Task: estimate the rMS-RPBEl result for Ni2 Pd1 (P-3m1, #164) (-0.75% (0001) biaxial strain).
Answer: D(E) averaged from about 0.2 eV below to about 0.2 eV above EF 1.207 states/eV per atom, Fermi-surface average of vF 3.143 10⁵ m/s, degree of spin polarisation around EF -71.24 % and largest atomic spin magnetic moment 0.827 μB

Task: estimate the DFT-PBEsol result for Au1 Os2 Y3 (P4/mmm, #123).
Answer: minimum optical phonon frequency ω_min at the Γ point (imaginary modes negative) 60.56 cm⁻¹

Task: estimate the DFT-r2SCAN result for As2 Ba3 S8 (P-3m1, #164) (+1.5% biaxial (0001) strain at constant perpendicular cell length).
Answer: CBM effective mass 0.43 m_e

Task: estimate the DFT-r2SCAN result for La1 Y4 (R-3m, #166).
Answer: formation energy per atom 0.04 eV atom⁻¹